Simulation summary

N12 gives B replacing Si in tetragonal ZrSiO4 (I4_1/amd, tetragonal) (1 out of 8) an energy of substitution of 3.8 eV.
PET-OMat-S (machine-learned potential) predicts that Ni substituting for Ir in Ir2Rh7 (P-31m) (1 in 6) has an energy of substitution of 0.3 eV.